{"formula": "Hf3TiCN3", "sg": "R3m", "xc": "LAK", "remark": "doubtful: it includes the strain energy of another functional's geometry", "formation energy from the elements [eV atom⁻¹]": -1.64}
{"formula": "WMo3N4", "sg": "P-6m2, No. 187", "xc": "PBE", "remark": "doubtful: it includes the strain energy of another functional's geometry", "formation energy from the elements [eV atom⁻¹]": -0.39}
{"formula": "CdZnO2", "sg": "Cm, No. 8", "xc": "r2SCAN", "formation energy from the elements [eV atom⁻¹]": -1.39}
{"formula": "Ga2AlAs3", "sg": "Imm2, No. 44", "xc": "PBEsol", "formation energy from the elements [eV atom⁻¹]": -0.35}
{"formula": "CuP2", "sg": "P21/c", "xc": "MACE-MPA-0 (machine-learned potential)", "formation energy from the elements [eV atom⁻¹]": -0.12, "measured": "formation enthalpy -121 kJ/mol (298 K)"}
{"formula": "rock-salt AgCl", "xc": "LDA", "remark": "doubtful: it includes the strain energy of another functional's geometry", "formation energy from the elements [eV atom⁻¹]": -0.44, "measured": "formation enthalpy -127.1 kJ/mol (chlorargyrite, 298.15 K)"}
{"formula": "ScIn2GaO6", "sg": "R3", "xc": "MS2", "remark": "doubtful: it includes the strain energy of another functional's geometry", "formation energy from the elements [eV atom⁻¹]": -2.17}
{"formula": "1T-Nb2CS2", "xc": "r2SCAN", "remark": "doubtful: it includes the strain energy of another functional's geometry", "formation energy from the elements [eV atom⁻¹]": -1.06}
{"formula": "RuAuGe2", "sg": "Pmn21, No. 31", "xc": "LDA", "remark": "doubtful: it includes the strain energy of another functional's geometry", "formation energy from the elements [eV atom⁻¹]": -0.11}
{"formula": "tetragonal SrZrO3", "sg": "I4/mcm, No. 140", "xc": "PBE", "remark": "doubtful: it includes the strain energy of another functional's geometry", "formation energy from the elements [eV atom⁻¹]": -3.28, "measured": "SrZrO3 (Pnma): formation enthalpy -1767.3 kJ/mol (298 K)"}
{"formula": "WGeSi", "sg": "I4mm, No. 107", "xc": "r²SCAN+SOC", "remark": "doubtful: it includes the strain energy of another functional's geometry", "formation energy from the elements [eV atom⁻¹]": -0.04}
{"formula": "Ti3ZrSe7Te", "case": "nanosheet", "xc": "MACE-MPA-0 (machine-learned potential)", "formation energy from the elements [eV atom⁻¹]": -1.11}
{"formula": "TiNbN2", "sg": "P-6m2, No. 187", "xc": "MACE-MPA-0 (machine-learned potential)", "formation energy from the elements [eV atom⁻¹]": -1.28}
{"formula": "Au3CuBi2In2Sn", "sg": "P3m1", "xc": "LDA", "formation energy from the elements [eV atom⁻¹]": 0.03}
{"formula": "Al3As2P", "sg": "Cc, No. 9", "xc": "optB88-vdW", "remark": "doubtful: it includes the strain energy of another functional's geometry", "formation energy from the elements [eV atom⁻¹]": -0.66}
{"formula": "KSn4P3O12", "sg": "R3c, No. 161", "xc": "r2SCAN", "formation energy from the elements [eV atom⁻¹]": -2.13}